DFT results

With DFT (r2SCAN), we obtain for SrLaAg₃ (space group Cmcm) a volume of 27.7 Å^3/atom. Calculations on AuSb2P (space group Pmm2) with DFT (r2SCAN) yield a volume of 23.0 Å^3/atom. With r²SCAN+rVV10, we obtain for RbAgPbCl₆ (space group P312) a volume of 31.6 Å^3/atom. With r²SCAN+rVV10, we obtain for PtAsS₄ (space group C2/m) a volume of 19.9 Å^3/atom.